Simulation summary

At the PET-OMAD-S (machine-learned potential) level, Sn2GeSi2 [Imm2, orthorhombic] (uniaxially strained by +2.4% along [100]) shows an energy relative to the unstrained cell of 2.938 meV/atom and a uniaxial stress, positive in tension of 1.501 GPa.
According to hybrid DFT (HSE06), W4Se5Te3 [P3m1, trigonal] (uniaxial [1-100] strain of -1.5%, laterally clamped) has a calculated band gap of 1.04 eV.
According to PET-OMAD-S (machine-learned potential), Li13Sn5 [P-3m1, trigonal] has a formation energy of -0.43 eV/atom.
According to PET-OMat-S (machine-learned potential), Be12Zr [I4/mmm] has an elastic constant C44 of 115.0 GPa, a Poisson's ratio (Hill average) of 0.112, a longitudinal speed of sound in a polycrystal of 10.05 km/s, a transverse speed of sound in a polycrystal of 6.641 km/s and an elastic Debye temperature of 1037 K.
According to PW91, CaB6 (calcium hexaboride) [Pm-3m, cubic] has a calculated band gap of 0.00 eV. Experimentally, CaB6 (Pm-3m) has a band gap of 1.0 eV (at X point, approximate, ARPES).
At the RPBE+D3 level, SnSiO4 [P21, monoclinic] (remark: doubtful) shows a hole mass (harmonic mean over directions) of 5.291 m_e.
At the DFT (PBEsol) level, Hf4AuCuAl6 [C2/m] (+0.5% biaxial strain in the (001) plane) shows a volume of 16.7 Å³/atom.
At the DFT (PBEsol) level, Mg3PdCu8 [P-4m2, tetragonal] ([100]–[001] shear strain: +4.5%) shows a density of states within about 0.4 eV of the Fermi level of 0.355 states/eV per atom and a shear stress of 2.553 GPa.
At the PET-MAD-S 1.6 (machine-learned potential) level, ZrSi5Ge6 [P3m1] shows a volume of 22.5 Å³/atom.
According to DFT (PBE), CrRe11B4 [Amm2] has a formation energy of -0.20 eV/atom.
According to B3LYP, GeSi6C7 [R3m] has a calculated smallest direct gap of 4.762 eV.
At the DFT (PBEsol) level, Cu3Se2Te [P3m1, trigonal] (under biaxial strain of +1% in the (0001) plane) shows a density of states within about 0.4 eV of the Fermi level of 0.344 states/eV per atom, an energy relative to the unstrained cell of 1.588 meV/atom and a mean in-plane stress, positive in tension of 1.324 GPa.
According to DFT (r2SCAN), FeO [Fm-3m] (+2.4% biaxial strain in the (111) plane) has a net magnetic moment of 2.00 μB/atom.
At the DFT (PBEsol) level, La2MnSb4 [P-4m2, tetragonal] shows a lattice constant a of 4.439 Å, a lattice constant c of 9.814 Å, a density of 7.040 g/cm³, a mean distance to the nearest neighbour of 2.930 Å, a shortest distance from Sb to its first shell of neighbours of 2.572 Å and a longest distance from Sb to its first shell of neighbours of 3.357 Å.
According to SevenNet-0 (machine-learned potential), CaHgAs [P63/mmc, hexagonal] (remark: without LO-TO splitting) has a highest zone-center phonon frequency of 134 cm-1.
At the AM05 level, Ni4SeTe3 [P-3m1, trigonal] (P-3m1 configuration, 50% heteroatomic pairs) (remark: doubtful: the average over energy may be far from the value at the Fermi level itself, and can even change the other way) shows a density of states within about 0.4 eV of the Fermi level of 0.674 states/eV per atom.
According to GW (G0W0 from PBE), NaNbO3 [Amm2] has a calculated band gap of 3.43 eV. In experiments on NaNbO3 (orthorhombic perovskite, Pbcm), the band gap is 3.45 eV.
According to DFT (PBE), Ti2Ni2InP [R3m, rhombohedral] has an elastic constant C33 of 225.5 GPa and an elastic constant C44 of 67.37 GPa.
At the DFT (r2SCAN) level, MgGeO3 (magnesium metagermanate) [Cm, monoclinic] shows a mean electron effective mass of 0.30 m_e.
According to PET-OMat-S (machine-learned potential), HfZrMo2N4 [Pmm2, orthorhombic] (Pmm2 configuration, 62% heteroatomic pairs) has a volume of 10.9 Å³/atom.
At the DFT (r2SCAN) level, ScTaZnAs [Pmmn, orthorhombic] shows a density of 8.147 g/cm³, a mean distance to the nearest neighbour of 2.607 Å, a lattice constant a of 3.586 Å, a lattice constant b of 5.304 Å, a lattice constant c of 7.848 Å and a mean distance from the Zn site to its 6 nearest neighbours of 2.682 Å.
At the r2SCAN+D3(BJ) level, Sn2ZnO3 [P4/nmm, tetragonal] shows a volume of 16.8 Å³/atom.
At the DFT (r2SCAN) level, CuAuO2 [R-3m, rhombohedral] (external pressure of 8 GPa) shows a net magnetic moment of 0.41 μB/atom.
At the DFT (PBE) level, In4P3As [Amm2, orthorhombic] shows a density of 4.786 g/cm³, a mean distance to the nearest neighbour of 2.592 Å, a lattice constant a of 4.255 Å, a lattice constant b of 8.508 Å, a lattice constant c of 12.02 Å and a mean distance from the In site to its 4 nearest neighbours of 2.605 Å.